With GGA-PBEsol, we obtain for Sr2HfPbO6 (space group P21/c) a Debye temperature from elastic wave velocities of 417.1 K. With MACE-MPA-0 (machine-learned potential), we obtain for monoclinic Co2Cu5Ni3Pt6 (space group C2) a Debye temperature from elastic wave velocities of 316.1 K. With r²SCAN, we obtain for orthorhombic Br3Cs2CuFr2 (space group Cmmm) a Debye temperature from elastic wave velocities of 96.38 K. Calculations on Pd2ZnSi2 (space group C2/m) with r²SCAN yield a Debye temperature from elastic wave velocities of 361.3 K. Calculations on orthorhombic CoGeLaPbSi (space group Imm2) with MACE-MPA-0 (machine-learned potential) yield a Debye temperature from elastic wave velocities of 178.4 K. With GGA-PBEsol, we obtain for orthorhombic Al5CaNiPd (space group Imm2) a Debye temperature from elastic wave velocities of 436.4 K. With GGA-PBEsol, we obtain for tetragonal F4Fr2Mg (space group I4/mmm) a Debye temperature from elastic wave velocities of 189.9 K. Calculations on tetragonal Cd2P4PbSn (space group I-4) with r²SCAN yield a Debye temperature from elastic wave velocities of 260.9 K.